Simulation summary

| formula | symmetry | system | method | remark | surface energy per unit area [J m-2] |
|---|---|---|---|---|---|
| MgCu2Sn | P63/mmc | (21-30) surface | r²SCAN | - | 0.82 |
| Cs2Te3 | No. 36 | (110) slab | r²SCAN+rVV10 | - | 0.24 |
| Na2InAlSn4 | No. 4 | (110) slab | r²SCAN | may be polar | 0.60 |
| Nd2Zn6PbGe2 | No. 38 | (013) slab | r²SCAN | - | 0.95 |
| Ca5MnCl12 | C2/m | (10-2) surface | r²SCAN+U+rVV10 | - | 0.32 |
| half-Heusler MgAuSn | - | (111) slab | r²SCAN | - | 0.85 |
| HfTi3 | P63/mmc | (0001) surface | r²SCAN | - | 2.11 |
| W2IrAl2 | No. 139 | (112) slab | r²SCAN | - | 2.37 |
| NdNi2Sb2 | No. 139 | (105) slab, no spin | r²SCAN | - | 0.63 |
| Hf31C16N16 | No. 160 | (10-11) slab | r²SCAN | - | 1.66 |
| AgBeAuSiTe4 | No. 82 | (110) slab | r²SCAN | - | 0.39 |
| ZrSnTe3 | No. 62 | (103) slab | r²SCAN | - | 0.09 |